Calculated properties

## amorphous HfO₂ with 6.7×10¹⁴ OH/cm², reaction O-H* + Hf(NMe2)4 → O-Hf(NMe2)3* + HNMe2 (Hf(NMe2)4 = tetrakis(dimethylamido)hafnium) at a full inhibitor layer of HCOOH (bound by HCOOH + OH* → CHO2* + H2O; 6.7 per nm²), less one molecule per cell,, supercell area 1.19 nm², p_gas = 10 Pa
transition-state theory on ωB97M-V//r2SCAN+rVV10 results
remark: not checked against measurements; a lower path may exist; an unconfirmed saddle; one patch of a glass that a learned potential made; other bonds change too; the inhibitors move aside, over an unknown barrier; with estimated vibrations
log10 of the site-normalised net rate (s⁻¹) at 150 °C, parallel reactions not considered: 4.1
log10 of the site-normalised net rate (s⁻¹) at 250 °C, parallel reactions not considered: 3.7
log10 of the site-normalised net rate (s⁻¹) at 350 °C, parallel reactions not considered: 2.2

## clean ruthenium (0001) surface, reaction [C5H6O2]H* + CoCp2 → [C5H6O2]Co(C5H5)* + CpH (CoCp2 = bis(cyclopentadienyl)cobalt) at a full inhibitor layer of acetylacetone (enol) (bound by Hacac → C5H7O2* + ½ H2; 2.5 per nm²), less one molecule per cell,, supercell area 1.57 nm², p_gas = 10 Pa
transition-state theory on rev-vdW-DF2//r2SCAN+rVV10 results
remark: not checked against measurements; a structure isn't fully relaxed; from a constrained structure, not a true saddle; the final products' energy is unknown; with estimated vibrations
log10 of the site-normalised net rate (s⁻¹) at 150 °C, parallel reactions not considered: -21.2
log10 of the site-normalised net rate (s⁻¹) at 250 °C, parallel reactions not considered: -17.2
log10 of the site-normalised net rate (s⁻¹) at 350 °C, parallel reactions not considered: -14.5

## amorphous SiO2 with 4.1 OH per nm², reaction [C2H3O2]* + Ru(acac)3 → acac* + [C2H3O2]Ru(acac)2 (Ru(acac)3 = tris(acetylacetonato)ruthenium) at a full inhibitor layer of acetic acid (bound by AcOH + OH* → C2H3O2* + H2O; 3.4 per nm²), less one molecule per cell,, 1.45 nm² cell, gas at 10 Pa
transition-state theory on optB88-vdW//r2SCAN+rVV10 results
remark: not checked against measurements; crowded by its periodic images; one patch of a glass that a learned potential made; the slab has a lower form; with estimated vibrations
log10 of the site-normalised net rate (s⁻¹) at 150 °C, parallel reactions not considered: -15.5
log10 of the site-normalised net rate (s⁻¹) at 250 °C, parallel reactions not considered: -11.4
log10 of the site-normalised net rate (s⁻¹) at 350 °C, parallel reactions not considered: -10.3

## clean tungsten (110) surface, reaction [C4H10Si]H* + HfCl4 → [C4H10Si]HfCl3* + HCl at a full inhibitor layer of butylsilane (bound by SiH3(nBu) → SiC4H11* + ½ H2; 4.7 per nm²), less one molecule per cell,, supercell area 1.48 nm², p_gas = 10 Pa
transition-state theory on optB88-vdW//r2SCAN+rVV10 results
remark: not checked against measurements; from a constrained structure, not a true saddle; the reference layer relaxed to a lower form; the top may be a constrained point on the way into the layer; with estimated vibrations
log10 of the site-normalised net rate (s⁻¹) at 150 °C, parallel reactions not considered: 0.9
log10 of the site-normalised net rate (s⁻¹) at 250 °C, parallel reactions not considered: 0.8
log10 of the site-normalised net rate (s⁻¹) at 350 °C, parallel reactions not considered: 0.6